DFT results

When the (101) facet of Sc-Pd-Cu compound Sc<sub>2</sub>PdCu<sub>2</sub> (I4/mmm) (film 9.6 angstroms in thickness) is calculated with HSE06 hybrid DFT, the D(E) averaged from about 0.2 eV below to about 0.2 eV above E<sub>F</sub> is 0.539 states/eV per atom.
We ran DFT (PBEsol) on Ti substituting for V (site 1 of 2) in V3Mo5N8 (P-6m2) (11.1% Ti) and found that its D(E) averaged from about 0.4 eV below to about 0.4 eV above E<sub>F</sub> is 0.466 states/eV per atom.
When a Pb atom occupying a Cr lattice site (PbCr) in C40 CrSi<sub>2</sub> (P6<sub>2</sub>22) (substitution level 1/9) is calculated with HSE06 hybrid DFT, the calculated energy gap between occupied and unoccupied states is 0.031 eV.
When a Rh dopant on a Cu site (Rh_{Cu}) in stannite Cu₂ZnGeS₄ (#121) (1 out of 8) is calculated with HSE06 hybrid DFT (remark: doubtful: a hybrid seldom loses a moment, so this one has probably kept a false state from its start), the calculated largest gap near E<sub>F</sub> is 0.453 eV, the calculated energy gap between occupied and unoccupied states is 0.000 eV, the total spin moment m<sub>s</sub> of the cell is 0.000 μB and the largest on-site spin moment is 0.000 μB. As measured, undoped Cu2ZnGeS4 (stannite, I-42m) has a band gap of 2.25 eV (300 K, direct).
We ran SG4 on the (10-11) facet of V-W compound V<sub>7</sub>W<sub>6</sub> (R-3m) (film 12.6 angstroms in thickness) and found that its D(E) averaged from about 0.2 eV below to about 0.2 eV above E<sub>F</sub> is 1.044 states/eV per atom.
We ran r2SCAN meta-GGA on a neutral Ni vacancy (next to 12 Ni) in NiAl (P-3m1) (54-atom cell) and found that its D(E) averaged from about 0.4 eV below to about 0.4 eV above E<sub>F</sub> is 0.761 states/eV per atom, its spin polarization near E<sub>F</sub> is -41.15 %, its total spin moment m<sub>s</sub> of the cell is 11.54 μB and its largest on-site spin moment is 0.862 μB.
We ran r2SCAN meta-GGA on the (001) surface of IrPt (I41/amd) (11.6 Å film) and found that its avg. NN distance r<sub>NN</sub> is 2.693 Å, its extent of the slab's atomic coordinates along the surface normal is 9.742 Å and its minimum distance between any two atoms is 2.638 Å.
When the magnesium copper oxide Mg<sub>7</sub>CuO<sub>8</sub> (P4/mmm) is calculated with DFT (PBEsol), the D(E) averaged from about 0.4 eV below to about 0.4 eV above E<sub>F</sub> is 0.138 states/eV per atom.
When PbSnSSe (P2<sub>1</sub>/m) is calculated with DFT-LDA, the calculated minimum direct energy gap is 0.470 eV.
When a nanosheet of ZrSSe (P2/m) (4 monolayers) is calculated with HISS, the calculated minimum direct energy gap is 1.683 eV and the hole effective mass (harmonic mean over directions) is 0.230 mₑ.
When the (001) facet of monoclinic GeO<sub>2</sub> (film 9.6 angstroms in thickness) is calculated with MS-B86bl, the E<sub>vac</sub> − E<sub>VBM</sub> is 7.59 eV.
When the (100) facet of cobalt germanide Co<sub>7</sub>Ge<sub>3</sub> (C2/m) (film 12.0 angstroms in thickness) is calculated with HSE06 hybrid DFT (remark: doubtful), the work function Φ is 4.62 eV.
We ran DFT-LDA on a neutral O interstitial in Hf6CN5 (P2/m) (24-atom cell, from the pure elements) (remark: doubtful: it includes the strain energy of another functional's geometry) and found that its defect formation energy is -1.17 eV.
When a neutral La-on-Ga antisite (site 3 of 3) in La2Pd3Ga4Sn (P-4m2) (30-atom cell) is calculated with HSE06 hybrid DFT, the D(E) averaged from about 0.4 eV below to about 0.4 eV above E<sub>F</sub> is 0.412 states/eV per atom.
We ran r2SCAN meta-GGA on Mn3ReO6 (P21/c) (remark: not the ground state; doubtful) and found that its conventional-cell β is 124.5 degrees.
We ran r2SCAN meta-GGA on LaYGe3 (Cmcm) and found that its D(E) averaged from about 0.2 eV below to about 0.2 eV above E<sub>F</sub> is 0.525 states/eV per atom.